DFT results

Formula, Case, Method, Remark, Site-to-site variation (1σ) in the Ga 2p core-level shift across the 24 sites where the atom in question is Ga [eV], Site-to-site variation (1σ) in the Zn 2p core-level shift across the 5 sites where the atom in question is Zn [eV]
a-InGaZnO (In:Ga:Zn = 1:4:1), metal atom (of those within 4 Å) whose 1s level changes most at interstitial H (charge +1), r2SCAN ΔSCF, not checked against measurements; a learned potential made the glass; some sites include a lasting rearrangement of the glass, 0.23, 0.49